Calculated properties

a mean-field microkinetic model on optB88-vdW//rev-vdW-DF2 (worse than guessing on published processes) predicts that Ti(CH3)Cl3/NH3/H2 thermal ALD of TiN (dosed in that order) on N/Ti-terminated TiN(100) (doses: 10 Pa for 2 s then 100 Pa for 10 s then 100 Pa for 10 s, with 5 s purges) (remark: this model missed its lab check; the model lacks some of a nitride's states, so a lack of growth may be false; growth from the precursor alone may be false; the model has no sink for the precursor's carbon, so any that stays limits growth) has an onset temperature of the ALD window in a scan from 50 to 400 °C of 350 °C. r2SCAN+rVV10 gives a surface O atom (bonded to H and 2 Al; donating an H bond to O; 0.2 Å below the adsorbate-free surface's top heavy atom) beside reacted MeOH (split into CH3O (on Al) and H (on O)) on bare amorphous Al2O3 (coverage 0.90 per nm²) (remark: one small patch, and a learned potential made the glass; other products may be lower) a r(O-H) of 1.01 Å, a shortest O–Al bond of 1.80 Å, a longest O–Al bond length of 1.86 Å and a donated H-bond length (H···O) of 1.58 Å. r2SCAN gives a substitutional S impurity at the P site paired with the In vacancy in zinc-blende InP (charge -2, atom: P with 3 In at 2.52 to 2.53 Å, 2.2 Å from the defect) a P Bader charge q (ground state) of -0.66 e and a P Bader charge variation ΔQ with respect to the perfect lattice of 0.16 e. HSE06 gives a substitutional Mn impurity at the Hf site in ZrHfO4 [Pc] (polar orthorhombic phase, Hf and Zr in alternate (001) planes, charge +1, spin 2, about C1 symmetry, nucleus: O with 1 Mn at 1.88 Å, 1 Hf at 2.14 Å and 2 Zr at 2.15 to 2.33 Å, 1.88 Å from the atom with the most spin) (remark: a state with opposed spins is lower; the ground state is unsure) a p-orbital spin population in the atom's PAW sphere of -0.041 electrons. LAK on r2SCAN geometries predicts that an O atom (bonded to 1 In and 2 Ga; 3.06 Å from the defect) at interstitial H (charge -1; as a hydroxyl; nearest metals Ga at 2.3 Å, Ga at 2.4 Å, Ga at 2.6 Å, Ga at 2.7 Å and Ga at 2.8 Å) in a-In–Ga–Zn–O with cation ratio In:Ga:Zn = 1:4:1 (remark: such values missed their lab check; a learned potential made the glass; metals trap two of the electrons, and in HSE06 such forms are almost never as stable as charge +1; includes a lasting rearrangement of the glass) has a ¹⁷O QCC (C_Q) of 4.30 MHz. r2SCAN+rVV10 predicts that the reaction Zn-O + H2 → Zn-H + H-O of one molecule with one Zn-O bond in amorphous Zn2SiO4 network (at one 3.4 Å bond picked for a low transition state, with the attacked Zn bonded to 3 O, and the leaving O to 1 Si and 1 Zn at angles of 107° and 120° to the bond) (remark: a learned potential made the glass; reducing the cations instead may be far more favourable; the attacked bond doesn't fully break) has a theoretical transition-state band gap at Γ of 2.75 eV and a theoretical zone-center band gap of the reacted supercell of 2.81 eV. r2SCAN gives an O vacancy holding one H in amorphous In-Ga-Mg oxide (In:Ga:Mg = 1:1:1) (charge +1, with H bonded to Ga at 1.57 Å, Mg at 1.90 Å, and 2.54 Å from the nearest O) (remark: a learned potential made the glass; this method's wavenumbers just missed their lab check) a largest harmonic wavenumber of the hydrogen vibrations of 1938 1/cm and a QTAIM charge of H of -0.51 e. r2SCAN with HSE06 band edges gives a substitutional Sr impurity at the Zr site in orthorhombic ZrPbO3 (with the pure elements as reservoirs) (remark: not checked against measurements) a formation energy (E_F = E_g/2) of 4.06 eV and a defect charge state q (E_F at midgap) of -2 e. rev-vdW-DF2//r2SCAN+rVV10 predicts that the reaction MgCl2* + NMe3(g) → MgCl2(NMe3)* at a top Mg atom (originally bonded to 5 O) on bare MgO(100) (1.41 nm² cell) (remark: not checked against measurements; a state may be metastable) has a reaction energy of the ligand's uptake of -0.68 eV. HSE06 gives a substitutional N impurity at the O site paired with a substitutional N impurity at the O site in A-La2O3 (charge +1, spin 1/2, on the O site with 6 La at a mean 2.73 Å and the O site with 4 La at a mean 2.39 Å, about Cs symmetry, nucleus: N with 1 N at 1.36 Å and 6 La at 2.65 to 2.94 Å, part of the defect and with the most spin) (remark: this charge is never the stable one) an isotropic ¹⁴N hfcc of 14.3 MHz, a dipolar hyperfine coupling T of ¹⁴N (A∥ = A_iso + 2T) of 22.2 MHz, a C_Q(¹⁴N) of -3.22 MHz, a η_Q of 0.33, a net spin within the atom's Voronoi cell of 0.468 electrons and a local s-channel spin population (PAW-sphere projection) of 0.010 electrons. DD-PBE0 predicts that interstitial F in amorphous Ga-Zn oxide (Ga:Zn = 1:2) (remark: a learned potential made the glass; not checked against measurements; a lower hop is often missed; one hop doesn't show how mobile it is) has a spread (standard deviation) across sites of the lowest one-hop diffusion barrier of F, charge -1 of 0.39 eV. r2SCAN predicts that a substitutional Au impurity at the vanadium site in VN [P-6m2] has a QTAIM atomic charge q(Au) of 0.23 e, a magnetic moment on the Au atom of 0 μB, an Ω_rel of 7.5 Å³, a minimum Au-N distance of 2.25 Å and a minimum Au-V distance of 2.62 Å.